Computed values

1. hexagonal La2O3 (space group P-3m1), Ga migration by the vacancy mechanism, path: the lowest for long-range travel within one plane, on La's site, paired with a vacancy of La, charge -3: DFT-r2SCAN (remark: a rival form or path lies close; it may have changed its form; not checked against measurements) Em at +2% biaxial (001) in-plane strain 1.496 eV
2. 4H-SiC (space group P63mc), H migration by the interstitial mechanism, path: the lowest for long-range travel within one plane, charge +1: DFT-r2SCAN (remark: a rival form or path lies close; it may have changed its form; not checked against measurements) Em at +2% biaxial (001) in-plane strain 0.663 eV
3. monoclinic HfO2 (space group P2_1/c, #14), migration of the copper interstitial, path: the lowest for long-range travel, charge +2: DFT-r2SCAN (remark: a rival form or path lies close; the supercell may bias an open shell's anisotropy; it may have changed its form; not checked against measurements) Em at +2% biaxial (001) in-plane strain 3.036 eV